Simulation summary

When Sr₂Mn₂CuAs₂O₂ (space group I4̄m2, No. 119) (element: Cu) is calculated with r2SCAN, initial state alone, the mean initial-state EB(Cu 2p3/2) is 932.50 eV and the largest initial-state Cu 2p3/2 core-level shift between any two sites is 0.00 eV.